DFT results

crystal & space group & method & result & measured \\
\hline
Ni$_{3}$B$_{4}$ & Immm, orthorhombic & DFT (PBEsol) & net magnetic moment μ 0.00 Bohr magnetons per atom & - \\
GeSb$_{2}$Se$_{4}$ & R3m, rhombohedral & r²SCAN+rVV10 & volume 25.9 Å3/atom & - \\
GaAlS3 & R3m & r²SCAN+rVV10 & enthalpy of formation -1.03 eV atom⁻¹ & - \\
CuIn2PS2 & I-4m2 & HSE06 hybrid DFT & net magnetic moment μ 0.00 Bohr magnetons per atom & - \\
Na$_{2}$SrO$_{2}$ & P-3m1, trigonal & r²SCAN+rVV10 & volume 14.9 Å3/atom & - \\
ScGaTe$_{3}$ (01-18) surface & R3m, rhombohedral & r²SCAN+rVV10 & E$_{surf}$ 0.48 J/m2 & - \\
potarite (PdHg) & - & r2SCAN meta-GGA & enthalpy of formation -0.23 eV atom⁻¹ & formation enthalpy = -11.3 kcal/mol \\
CoGaO3 & C2/m & r2SCAN meta-GGA & enthalpy of formation -1.65 eV atom⁻¹ & - \\